Task: estimate the r2SCAN-L result for Rb2NbF4 (I4/mmm) (on the lattice of Cs2NbF4).
Answer: electronic DOS in a window of about ±0.2 eV centered on the Fermi energy 0.941 states/eV per atom